Task: estimate the r2SCAN molecular dynamics result for one impact of a neutral 25 eV Ar atom on Mo(110)-(2×1)-O, 0.5 ML O in threefold hollow sites (incident along the normal, on a line that passes 0.97 Å from Mo 0.1 Å below the top and 1.70 Å from Mo at the top, slab at 0 K, at the moment of the greatest force on the projectile) (remark: one trajectory, not a mean).
Answer: force experienced by the projectile 41.8 eV/Å, projectile–nearest Mo distance 1.64 Å, signed depth of the projectile from the uppermost host atom (positive downward) -1.05 Å and projectile kinetic energy E_k 7.10 eV